Ni2SiO4 (Fd-3m), +2% biaxial strain in the (001) plane; HSE06; net magnetic moment μ: 0.57 μB per atom
VMoSiC₃ (P3m1, No. 156); SCAN; net magnetic moment μ: 0.08 μB per atom
copper niobate (C2/m, No. 12); mBJ (remark: not the ground state); net magnetic moment μ: 0.11 μB per atom
Pu2SOCl2 (P-4m2); HSE06; net magnetic moment μ: 1.67 μB per atom
NiCo4Pd (P3m1), on the lattice of PtCo4Pd; PBEsol; net magnetic moment μ: 1.29 μB per atom
Ag₂Ni₂TeO₆ (C2/m, No. 12); AM05+U; net magnetic moment μ: 0.36 μB per atom
Co₄NiCu (P-6, No. 174); vdW-DF2; net magnetic moment μ: 1.13 μB per atom
Co₈Fe₄AlSi₃ (Pm-3m, No. 221), +3% (001) biaxial strain; TASK; net magnetic moment μ: 1.44 μB per atom
D019 Fe₃Ga, uud state; mTASK; net magnetic moment μ: 0.59 μB per atom
NpCuPO (P4/nmm), +1.6% uniaxial strain along [001]; r2SCAN; net magnetic moment μ: 0.77 μB per atom
Fe2Ni (Immm); BEEF-vdW; net magnetic moment μ: 1.94 μB per atom
FeSeSN₃Cl₂ (P-1, No. 2); r²SCANh; net magnetic moment μ: 0.38 μB per atom
double perovskite Ba₂LuRuO₆, initially in the Fm-3m phase; SOGGA; net magnetic moment μ: 0.29 μB per atom
graţianite (MnBi₂S₄), moments aligned ferromagnetically; PBEsol; net magnetic moment μ: 0.71 μB per atom
Hf₆MnAs₂ (P-62m, No. 189); r2SCAN (remark: doubtful); net magnetic moment μ: 0.26 μB per atom
TlFeCl₆ (R-3, No. 148), all spins aligned parallel; PBEsol; net magnetic moment μ: 0.62 μB per atom